Calculated properties

A neutral Ga vacancy in LiGa3As2Te2 [P-4m2] was studied in r2SCAN, where its vacancy-induced change in total magnetic moment equals 1 Bohr magnetons. Within r²SCAN+rVV10, against HSE06's band edges, a carbon interstitial (C_i) in t-tellurium is found to have a donor CTL below the CB minimum of 0.49 eV, an acceptor transition level relative to the valence band maximum of 0.28 eV and an ionisation energy of the defect's deepest level with respect to the closer band edge of 0.28 eV. beta-SrGe(PO4)2 was studied in r2SCAN, where its net magnetization equals 0.0 μB/atom. Within r2SCAN, a neutral O vacancy in Y5Ir2O12 [C2/m] is found to have a vacancy-induced change in total magnetic moment of 0.00 Bohr magnetons. MgZn4O5 [P3m1] was studied in r2SCAN, where its crystal density equals 5.14 g/cm^3, its signed distance to the hull of all other phases (positive above) equals 22 meV/atom and its cohesive energy Ec equals 4.06 eV atom⁻¹. Within r2SCAN, HfZr4N5 [R-3m] is found to have a net magnetization of 0.0 μB/atom. A chlorine atom occupying an oxygen lattice site (Cl_O) in Ca3GeO [Pnma] was studied in a hydrogen-like model (on r²SCAN's band mass) (remark: a hydrogen-like estimate), where its donor CTL below the CB minimum equals 0.00 eV and its ionisation energy of the defect's deepest level with respect to the closer band edge equals 0.00 eV. MgHf2N3 [Pnma] was studied in r²SCAN+rVV10, where its shear elastic modulus equals 187 GPa and its Young modulus equals 448 GPa.